When Fe₂Nb₂O₇ (Ima2, no. 46) is calculated with PBE+U, the maximum atom-resolved spin moment is 3.730 μB.

We ran DFT-PBEsol on Mg₃Zn₂CdS₃Se₃ (P31m, no. 157) (uniaxially strained by +2.4% along [0001], zero transverse strain) and found that its lowest zone-center optical phonon frequency (negative if imaginary) is 63.66 cm^-1, its ⟨ε_∞⟩ is 5.601 and its orientationally averaged refractive index in the long-wavelength limit is 2.367.